{"formula": "Na2S", "sg": "P63/mmc", "xc": "GW (G₀W₀@LDA)", "calculated band gap Eg [eV]": 3.10}
{"formula": "Heusler Co2MnGa", "xc": "CHGNet 0.3.0 (machine-learned potential)", "volume per atom [A^3/atom]": 11.7}